First-principles data

ZrO2(-111) (monoclinic, fluorinated surface, 18.0 F/nm²), reaction Zr* + 4 F* + CH4(g) → Zr vacancy + ZrF3(CH3)(g) + HF(g) at a top Zr atom (originally bonded to 6 F; already out on the surface, 6.4 Å from its lattice site), on a reconstructed surface, cell area 1.33 nm² by HSE06-D3(BJ)//r2SCAN+rVV10 (remark: r2SCAN+rVV10 missed its lab check on which materials etch; the surface has many rebuilt forms, and lower ones may exist; the surface is metastable, as it has a lower form) → overall reaction energy, normalized per atom removed 4.72 eV
wurtzite AlN with Be on 8.33% of the cation sites and Si on 8.33% of the cation sites, stress-free, one quasi-random Al40Be4Si4N48 cell, uniform polarization reversal through the layered hexagonal structure by r2SCAN+rVV10 (remark: this method missed its lab check; real films switch at far lower fields) → intrinsic coercive field from max. dE/dP along the path, forward switching 30.5 MV/cm, intrinsic coercive field for backward switching, from the steepest slope of the energy path 31.2 MV/cm
C vacancy with added 2 H near the interface of SiO2 on the polar faces of 4H-SiC, depth 3.8 Å in the 4H-SiC, SiO2 on Si-face (0001), interface 1 by DFT-HSE06 (remark: one site in one model; this method missed its lab check) → Fermi-contact term A_iso for Si-29, atom of highest spin density, q = +1 -168.2 MHz
gaseous MoCpCl(CO)3, name: tricarbonylchloro(cyclopentadienyl)molybdenum by binary-encounter-Bethe (BEB) theory on G0W0 levels//ωB97X-D3(BJ) (remark: not checked against measurements) → total cross section for ionization by electron impact at 50 eV 28.0 Å², total cross section for ionization by electron impact at 70 eV 29.9 Å², total cross section for ionization by electron impact at 100 eV 29.3 Å², total cross section for ionization by electron impact at 200 eV 23.7 Å², total cross section for ionization by electron impact at 500 eV 14.1 Å², total cross section for ionization by electron impact at 1000 eV 8.60 Å²
pristine Ir(111) slab, band of the umbrella of CH3 bonded to C (2 modes per cell) at the reacting site before the step ZnEt* → Zn* + Et* (earlier: ZnEt2 dissociates at its bond to Et), lateral cell size 1.0 nm² by DFT-PBEsol (remark: not checked against measurements) → surface-normal component of the infrared intensity per cell 2.2 km/mol
clean GaN(10-10), band of the symmetric C-H stretch of CH3 bonded to Si (the higher in wavenumber of 2 such; 2 modes per cell) at the reacting site after the step SiMe3(NMe2) → SiMe3* + NMe2*, lateral cell size 1.0 nm² by r2SCAN+rVV10 (remark: not checked against measurements; the product may have lower forms) → surface-normal component of the infrared intensity per cell 12 km/mol
cation-codoped polar orthorhombic ZrO2 containing Zn (6.25% of cation sites) and W (6.25% of cation sites), zero external stress, random alloy modelled by one Zr28Zn2W2O64 SQS by HSE06 on r2SCAN+rVV10 geometries (remark: not checked against measurements) → calculated VBM–CBM gap (counting any defect levels) 4.01 eV
alpha-quartz SiO2 (space group P3221), Hf on Si's site next to interstitial Li, charge +1 by DFT-r2SCAN → Bader charge on a single Si atom at 4.0 Å from the defect centre 3.22 e, mean Bader charge on 2 Si atoms at 4.1 Å from the defect centre 3.23 e, mean Bader charge on 2 O atoms at 5.1 Å from the defect centre -1.61 e
PtF6/PtSi(011) (b < a < c setting, Si-terminated) with 5.7 Cl/nm² preadsorbed, simulation cell of 1.58 nm² in the surface plane by rev-vdW-DF2 (remark: this method missed its lab check on clean surfaces; the surface itself rearranges; the layer rearranges into a higher form than its reference, and a lower one may exist; an adsorbed state may be short-lived; it may split as it lands) → change in E_ads with respect to the pristine surface (positive = less strongly bound) 2.18 eV
HfO2, PKA on the O sublattice, monoclinic baddeleyite structure with a < b < c and β = 99°, knocked-on atom with 3 bonded Hf neighbours, 192-atom cell, 0 K, initial velocity along [-0.48 0.21 1], 46° from aiming at a bonded neighbour, path missing the O atom 2.5 Å ahead by 1.1 Å, single trajectory after a 88.7 eV recoil by r2SCAN molecular dynamics (remark: the pseudopotentials are a few % off in the closest collision) → ΔE_pot at 27.49 fs (relative to the pristine crystal) 54.35 eV, ΔE_pot at 41.47 fs (relative to the pristine crystal) 32.74 eV, ΔE_pot at 61.79 fs (relative to the pristine crystal) 42.77 eV, ΔE_pot at 92.92 fs (relative to the pristine crystal) 59.32 eV, ΔE_pot at 138.65 fs (relative to the pristine crystal) 53.69 eV, ΔE_pot at 207.67 fs (relative to the pristine crystal) 42.59 eV
Ta2C (space group P-3m1), Sb on Ta's site by DFT-r2SCAN (remark: not checked against measurements) → defect formation energy of dissolved Sb, chemical potentials fixed by bulk Sb and bulk Ta 4.22 eV
Al2SbAs (space group P-4m2), point defect Ni_Al, ordered phase of the alloy by DFT-HSE06 (remark: spin-orbit coupling matters here, and is left out; less sure for a partly filled d or f shell; this method missed its lab check) → transition level ε(0/−) measured from the VBM 0.35 eV, transition level ε(0/−) measured down from the CBM 0.99 eV